Task: estimate the HLE17 result for Re substituting for Mo in TaMoNiAl (space group F-43m) (25% Re) (remark: doubtful: the average over energy may be far from the value at the Fermi level itself, and can even change the other way).
Answer: density of states within about 0.4 eV of the Fermi level 0.603 states/eV per atom

Task: estimate the DFT-r2SCAN result for VPd (space group P4/nmm).
Answer: density of states within about 0.2 eV of the Fermi level 0.983 states/eV per atom

Task: estimate the PBEsol+D3(BJ) result for ordered Al$_{0.25}$Ga$_{0.75}$SF (space group P3m1) (remark: doubtful: it includes the strain energy of another functional's geometry).
Answer: formation energy -1.57 eV/atom

Q: What does DFT-r2SCAN give for a substitutional rubidium impurity at the potassium site (next to 7 K and 4 P) in AuK5P2 (space group P63/mmc, #194) (1 in 30)?
A: The substitution energy is 0.05 eV.